compound, space group, case, method, result
Sc3ZnO, "Pm-3m, cubic", "neutral V_Sc center, 40-atom supercell", HSE12s, electronic density of states near the Fermi level (within about 0.4 eV) 0.366 states/eV per atom
CrMnAl2, P4mm, -, PBEsol, electronic density of states near the Fermi level (within about 0.2 eV) 0.347 states/eV per atom; average band velocity magnitude at EF 2.998 10⁵ m/s; modulus of rigidity (Hill average) 125.3 GPa; E_Hill 302.3 GPa; elastic stiffness constant C11 330.2 GPa; elastic stiffness constant C12 100.2 GPa